{"formula": "MgZn2S3", "sg": "No. 44", "xc": "G0W0 with spin-orbit coupling", "calculated E_g [eV]": 4.25}